DFT results

compound	space group	system	method	remark	ΔE_f [eV/atom]	experimental value
TiNb3C2P2	P3m1, #156	-	RPA@r2SCAN	-	-0.96	-
Pt3CoGe4	Pm, #6	-	r2SCAN+rVV10	-	-0.40	-
Ba4Li8SnBiAs6	I-42m, #121	-	PET-OMat-S (machine-learned potential)	-	-0.80	-
AlGeP	P3m1, #156	-	HSE	doubtful: it includes the strain energy of another functional's geometry	-0.42	-
Ni5IrGe3	Amm2	-	MACE-MPA-0 (machine-learned potential)	-	-0.26	-
ScGeSbSe4	R3m, #160	-	PET-OMAD-S (machine-learned potential)	doubtful: it includes the strain energy of another functional's geometry	-0.73	-
Ca2Zn5Al2	P4/mmm, #123	-	HSE	doubtful: it includes the strain energy of another functional's geometry	-0.09	-
Cu2Al2SSe3	P1, #1	-	PET-OMat-S+D3(BJ) (machine-learned potential)	-	-0.64	-
Na2Pt4SeS5	Cm, #8	-	GGA-PBEsol	-	-0.62	-
indium antimonide	P-6m2, #187	-	HSE	-	0.14	InSb (zincblende, F-43m): formation enthalpy -30.5 kJ/mol (300 K)
Mn2Fe3AlS8	R-3m, #166	-	PET-OMat-S (machine-learned potential)	-	-0.53	-
Ag2SnSiTe4	P1	-	GGA-PBEsol	-	0.00	-
CaYSeS	P4mm, #99	-	optB88-vdW	-	-2.17	-
Ta2Ni3PdAu2	Ibam, #72	Ibam order with 25% unlike pairs	SevenNet-l3i5 (machine-learned potential)	doubtful: it relaxed to a cell whose proportions differ from the given one's by over 8%	-0.26	-
Sn2TiSSe5	P3m1, #156	-	r2SCAN+rVV10	-	-0.74	-
C5H8NO3PS	P2_1/c, #14	-	r2SCAN+D3(BJ)	-	-0.60	-
ZnHg2Te3	Cmc2_1, #36	-	r²SCAN	-	-0.31	-
Sn4PbGe3Se2Te6	Pm, #6	-	r²SCAN	doubtful: it includes the strain energy of another functional's geometry	-0.22	-
RhCu5	R32, #155	-	PET-OMat-S (machine-learned potential)	-	0.03	-
Mn2Au4Zn3	C2/m, #12	-	r²SCAN	-	-0.24	-
HfPd2In	P4/mmm, #123	-	MACE-MPA-0 (machine-learned potential)	-	-0.66	-
MnAu3Cu	C2/c, #15	-	HSE	doubtful: it includes the strain energy of another functional's geometry	-0.19	-
Ir3CuAl4	I4/mmm, #139	I4/mmm order with 42% unlike pairs	OFR2	doubtful: it includes the strain energy of another functional's geometry	-0.77	-
Mo5Cu	C2/m, #12	-	GGA-PBEsol	-	0.31	-
LuMoN3	Ama2	-	PET-OMAD-S (machine-learned potential)	-	-0.80	-
Sr5CaO6	C2/m, #12	-	LDA	doubtful: it includes the strain energy of another functional's geometry	-3.28	-
Cs3PSeS2	Cm, #8	Cm order with 33% unlike pairs	PBEsol+D3	doubtful: it includes the strain energy of another functional's geometry	-1.19	-
BaPtBiO6	P-31m	-	TM	doubtful: it includes the strain energy of another functional's geometry	-1.26	-
PbCdSeTe	P2/m, #10	-	r²SCAN	-	-0.52	-
ZnTaNi2	P4/mmm, #123	-	r²SCAN	-	-0.22	-
CrNi2Al	P4_2/mmc, #131	-	GGA-PBEsol	-	-0.20	-
Hf2MoSe4Te2	P-6m2, #187	-	rev-vdW-DF2	-	-0.86	-